DFT results

Ag2V2O7 in No. 12 by r2SCAN shifted to the HSE06 gap -> calculated absorption onset relative to the band gap 0.20 eV, direct optical absorption onset E_onset at 10 μm⁻¹ 1.55 eV, coefficient of direct absorption for 589 nm light 37 per μm, η_max of an ideal 0.5 μm thick solar cell (direct transitions only) 26.4 %
Zr2In3 in No. 43 by r2SCAN meta-GGA -> volume-specific absorption cross-section σ_abs/V of a small sphere in H₂O (400–700 nm) 13 μm²/μm³, volume-specific absorption cross-section σ_abs/V of a small sphere in H₂O (700–1350 nm) 4.8 μm²/μm³
Ag3Zn4Ga in No. 123 by r2SCAN meta-GGA -> width of the hyperbolic region 0.00 eV, average interband ε₂ between 800 and 2500 nm 43
CuAuS in No. 63 by r2SCAN meta-GGA -> elastic stiffness C44 24.8 GPa, elastic stiffness C55 3.0 GPa, elastic stiffness C66 6.9 GPa
Sr2PdP2 in No. 12 by r2SCAN meta-GGA (remark: metallic, and in good metals electrons carry most of the heat) -> B/G 1.81, longitudinal elastic wave velocity (v_l) 4.82 km s⁻¹, transverse sound velocity 2.72 km s⁻¹, mean sound velocity v_m 3.03 km s⁻¹, characteristic Debye temperature Θ 313 K, minimal lattice thermal conductivity (k_min) 0.69 W m⁻¹ K⁻¹
CrMnSi2 in No. 4 by r2SCAN meta-GGA -> shear elastic modulus 130 GPa, Young's modulus (Y) 320 GPa, Poisson's ratio 0.23, crystallographic density D_x 5.70 g/cm3, bulk modulus under hydrostatic loading 198 GPa, universal elastic anisotropy index 0.04
Sc4Ag3Al in No. 166 by r2SCAN meta-GGA -> mean net atomic charge of Sc from Bader analysis 1.50 e, mean net atomic charge of Ag from Bader analysis -1.59 e, mean net atomic charge of Al from Bader analysis -1.25 e
Ba2IrPdAl4 in No. 38, 193Ir nuclear gamma resonance (NGR) spectrum by r2SCAN meta-GGA -> isomer shift (IS) at the Ir site relative to Ir metal 1.02 mm/s